Calculated properties

rev-vdW-DF2 on r2SCAN+rVV10 geometries run on amorphous Zr2Al2O7, reaction Zr-O + HBr → Zr-Br + H-O of one molecule with one Zr-O bond, lowest found in a search over such bonds (remark: the same calculation in r2SCAN+rVV10 missed its lab check on reaction energies; a learned potential made the glass; the search is unsure in glasses with a metal; the attacked bond doesn't fully break) finished: product-state energy with the free molecule plus empty glass as the zero of energy (negative = more stable) = 0.25 eV
optB88-vdW//rev-vdW-DF2 run on cleavage of the bond between Al and one CH3CH(CH2)CH3 ligand in Al(CH3CH(CH2)CH3)2(Me-amd)* yielding Al(CH3CH(CH2)CH3)(Me-amd)* and CH3CH(CH2)CH3* on the Al/Ru termination of RuAl(110), Me-amd: N,N'-dimethylacetamidinate (remark: this method puts whole depositions too far uphill) finished: surface reaction energy ΔE, each adsorbate in its own cell = -0.36 eV
HSE06-D3(BJ)//r2SCAN+rVV10 run on Ge(110) with a full layer of F, one on each top Ge atom, etch step (*Ge)(*GeF)GeF2 + F(g) → (*GeF)GeF3 + *Ge• (F• breaking the Ge-Ge back bond; once the site has reacted with 1 F2), surface unit cell of 1.36 nm² (remark: not checked against measurements) finished: reaction energy with the separated reactants as the zero of energy = -3.28 eV, reaction energy relative to the separated reactants, at the most favorable site found = -3.49 eV
rev-vdW-DF2 on r2SCAN+rVV10 geometries run on non-crystalline ZrO2, reaction Zr-O + CH3OH → Zr-OCH3 + H-O of one molecule with one Zr-O bond, for one representative 2.13 Å Zr–O bond, attacked Zr coordinated by 6 O, leaving O by 3 Zr, at 110° and 143° to the breaking bond (remark: the same calculation in r2SCAN+rVV10 missed its lab check on reaction energies; a learned potential made the glass; other bonds change too; the search is unsure in glasses with a metal; the molecule splits at another bond first; the attacked bond doesn't fully break) finished: product-state energy with the free molecule plus empty glass as the zero of energy (negative = more stable) = 2.26 eV
r2SCAN+rVV10//rev-vdW-DF2 run on AlBrI3* → AlBrI2* + I* step on Al-terminated D0₂₃-ZrAl3(110) (remark: this method puts whole depositions too far uphill) finished: surface reaction energy ΔE, each adsorbate in its own cell = -1.40 eV
r2SCAN+rVV10 run on non-crystalline InGaZnO4, reaction In-O + HBr → In-Br + H-O of one molecule with one In-O bond, at one 2.19 Å bond chosen for a low-lying TS, where the attacked In has 6 O neighbors and the leaving O has 1 Zn and 3 In, at 93°, 98° and 128° to the bond (remark: this method missed its lab check on reaction energies; a learned potential made the glass; other bonds change too; the search is unsure in glasses with a metal; the molecule falls apart with no barrier; the attacked bond doesn't fully break) finished: product-state energy with the free molecule plus empty glass as the zero of energy (negative = more stable) = 0.05 eV
rev-vdW-DF2 run on dissociation step *SiH2N(CH3)2 → *N(CH3)2 + *SiH2 on the (0001) facet of Ti5Si3 terminated by both Si and Ti (remark: not checked against measurements; the program warned about an electronic state) finished: surface reaction energy ΔE, each adsorbate in its own cell = 0.06 eV
r2SCAN+rVV10 run on non-crystalline Zn2SiO4, reaction Zn-O + H2 → Zn-H + H-O of one molecule with one Zn-O bond, attack at Zn in 5-fold O coordination, breaking a typical 2.07 Å bond to O, which has 1 Si and 3 Zn nearest neighbors and bond angles of 96°, 117° and 121° with that bond (remark: this method missed its lab check on reaction energies; a learned potential made the glass; other bonds change too; the search is unsure in glasses with a metal; reducing the cations instead may be far more favourable) finished: product-state energy with the free molecule plus empty glass as the zero of energy (negative = more stable) = 1.49 eV
r2SCAN+rVV10//rev-vdW-DF2 run on reaction C5H6* → C5H5* + H* on the Pt(111) surface (remark: not checked against measurements) finished: surface reaction energy ΔE, each adsorbate in its own cell = -0.27 eV
optB88-vdW//rev-vdW-DF2 run on Al–N(CH3)3 bond cleavage in Al(N(CH3)3)* to give Al* + N(CH3)3* on the Al-terminated (10-11) surface of Ni2Al3 (remark: this method puts whole depositions too far uphill) finished: surface reaction energy ΔE, each adsorbate in its own cell = -0.09 eV
RPBE//rev-vdW-DF2 run on surface reaction O2(ad) → 2 O(ad) on Rh(111) with coadsorbed CO (9.9 nm⁻²), 1.01 nm² surface supercell (remark: not checked against measurements) finished: surface reaction energy ΔE, each adsorbate in its own cell = -2.23 eV
rev-vdW-DF2//r2SCAN+rVV10 run on Cl-Si(100) surface (2×1, 1 Cl on each dimer atom), etch step (*O)(*Si)(*SiCl)SiCl + Cl2(g) → (*O)(*SiCl)SiCl2 + *SiCl (Cl2 breaking the Si-Si back bond; O inserted in one of its back bonds), 1.18 nm² supercell (remark: not checked against measurements) finished: product energy minus the sum of the isolated reactant energies = -2.34 eV
r2SCAN+rVV10 run on SiO2(101) surface (α-cristobalite) bearing 4.9 OH/nm² as single silanols, reaction O-Zr(C5H5)(NMe2)2* + OH → O-Zr(C5H5)(NMe2)(OH)* + NMe2 (ligand's substitution by a radical; following O-H* + ZrCp(NMe2)3 → O-Zr(C5H5)(NMe2)2* + HNMe2; the grafted Zr is bonded to one O of the surface), surface cell area 1.63 nm² (remark: not checked against measurements) finished: reaction energy ΔE, separated reactants → separated products = -1.69 eV
RPBE//rev-vdW-DF2 run on the reaction SiCl2* → SiCl* + Cl* on Si-terminated Mo5Si3(110) (remark: not checked against measurements) finished: surface reaction energy ΔE, each adsorbate in its own cell = -0.22 eV
rev-vdW-DF2 run on surface reaction H2O2_ads → OOH_ads + H_ads on Ir(111) with 2.9 × 10¹⁴ cm⁻² of preadsorbed CH2CHCH2, 1.03 nm² surface supercell (remark: not checked against measurements; an adsorbed state may be short-lived) finished: surface reaction energy ΔE, each adsorbate in its own cell = -0.23 eV
rev-vdW-DF2 run on the reaction Hf(NH3)Cl3* → Hf(HCl)(NH2)Cl2* on Hf/N-terminated HfN(100) (remark: this method puts whole depositions too far uphill) finished: surface reaction energy ΔE, each adsorbate in its own cell = 1.61 eV
r2SCAN+rVV10 run on InN(0001) surface with spectator H adatoms away from the reaction site, reaction OH* + H* → O* + H2(g) (elimination from an adsorbed fragment; the group's H leaves with the other site's H) at two neighbouring top atoms (In-OH and In-H), three-quarters of the surface atoms H-terminated, A = 1.30 nm² per cell (remark: not checked against measurements; the surface rearranged as it relaxed) finished: energy of reaction to the separated products = 1.07 eV, surface reaction energy excluding product desorption = 0.93 eV, desorption energy of the gas-phase product = 0.13 eV
HSE06-D3(BJ)//r2SCAN+rVV10 run on bare GaN(10-10) surface, reaction H2S → SH* + H* (dissociative adsorption), surface cell area 0.99 nm² (remark: not checked against measurements) finished: reaction energy with the separated reactants as the zero of energy, to the product = -2.98 eV
optB88-vdW//rev-vdW-DF2 run on the reaction CH3CHO* → CH3CO* + H* on Al-terminated NiAl(100) (remark: not checked against measurements) finished: surface reaction energy ΔE, each adsorbate in its own cell = -0.35 eV
r2SCAN+rVV10 run on amorphous Si3N4 slab bearing 4.3 NH2 and 4.3 NH per square nanometer of surface, etch step (*N)2(*NH)Si(NH2) + HF(g) + NH3(g) → (*N)2(*NH)SiF + NH3(g) + NH3(g) (HF replacing NH2, with NH3 as the proton's relay), at the silicon atom originally bound to nitrogen at 1.71, 1.71, 1.81 and 1.85 Å, with the 1.71 Å bond being cleaved, 1.16 nm² slab model (remark: not checked against measurements; its edge-sharing tetrahedra may be unusually reactive; one patch of a glass that a learned potential made; one site of one small amorphous model; the surface is metastable, as it has a lower form) finished: overall reaction energy (isolated reactants to isolated products) = -0.99 eV, energy of the adsorbed products relative to the separated reactants = -1.78 eV, energy required to desorb both gaseous products = 0.79 eV
optB88-vdW//rev-vdW-DF2 run on the reaction H2O2* → 2 OH* on Mo(110) precovered with 10.7 O per nm², 1.12 nm² cell (remark: not checked against measurements; an adsorbed state may be short-lived; the layer has a lower arrangement that the search missed) finished: surface reaction energy ΔE, each adsorbate in its own cell = -5.09 eV
rev-vdW-DF2 run on the reaction CuI* → Cu* + I* on Al-terminated θ-CuAl2(001) precovered with 21.9 Cu per nm², 1.46 nm² cell (remark: this method puts whole depositions too far uphill; the surface itself rearranges; the layer rearranges into a lower form than its reference; an adsorbed state may be short-lived; it may split as it lands; the layer has a lower arrangement that the search missed; the layer is metastable; the products may have a lower form, or attract) finished: surface reaction energy ΔE, each adsorbate in its own cell = 0.78 eV
r2SCAN+rVV10//rev-vdW-DF2 run on the reaction Si2H6* → SiH3SiH2* + H* on Si-terminated PtSi(011) (axes b < a < c) precovered with 5.1 F per nm², 1.58 nm² cell (remark: not checked against measurements; it may split as it lands) finished: surface reaction energy ΔE, each adsorbate in its own cell = -0.01 eV
rev-vdW-DF2 run on surface reaction SiH2I2(ads) → SiHI2(ads) + H(ads) on Co/Si-terminated CoSi(100) initially covered with CH2CHCH2 at 3.4 per nm², 1.17 nm² surface supercell (remark: not checked against measurements; the layer rearranges into a higher form than its reference, and a lower one may exist; it may split as it lands) finished: surface reaction energy ΔE, each adsorbate in its own cell = -0.13 eV